Calculated properties

Task: estimate the Boltzmann equation in r2SCAN result for iron(III) titanate (Fe2TiO5) [Cmcm, No. 63] (remark: without scattering by spins).
Answer: κL anisotropy (max/min) at 300 K from the r²SCAN phonon BTE 1.31, lattice thermal conductivity along the least conductive direction at 300 K (r2SCAN) 6.81 W/m-K and mean κ_lat at T = 300 K obtained by solving the phonon Boltzmann equation with r2SCAN force constants 7.83 W/m-K

Q: What does r²SCAN give for the (001) TmHgO surface [P4/nmm, No. 129]?
A: The E_surf is 0.71 J m-2.